Computed values

FePtAs₆ in #12 | r2SCAN | Fe 3d electron count per atom (filled states): 7.1 | centroid of the occupied Fe 3d PDOS (E_VBM = 0): -2.03 eV | Pt 5d electron count per atom (filled states): 8.6 | centroid of the occupied Pt 5d PDOS (E_VBM = 0): -5.01 eV | As 4s electron count per atom (filled states): 1.7 | centroid of the occupied As 4s PDOS (E_VBM = 0): -11.69 eV